Task: estimate the r2SCAN result for SrCr3Si in Pmma.
Answer: formation energy -0.2 eV/atom

Task: estimate the r2SCAN+rVV10 result for Co5 P2 Si1 in Amm2.
Answer: formation energy -0.3 eV/atom

Q: What does r2SCAN+rVV10 give for Bi1 La2 S5 in P21/m?
A: The formation energy is -1.7 eV/atom.

Q: What does r2SCAN give for Zn3MnVN4 in C2?
A: The formation energy is -0.5 eV/atom.

Q: What does r2SCAN give for Mg1 Nb1 O3 in R3c?
A: The formation energy is -2.8 eV/atom.

Task: estimate the r2SCAN result for Ba1 La1 N3 Sn2 in Cmcm.
Answer: formation energy -0.7 eV/atom

Q: What does r2SCAN give for FeCoAs2 in Cm?
A: The formation energy is 0.1 eV/atom.

Q: What does r2SCAN give for O18 Sr5 V6 in Pmmm?
A: The formation energy is -2.9 eV/atom.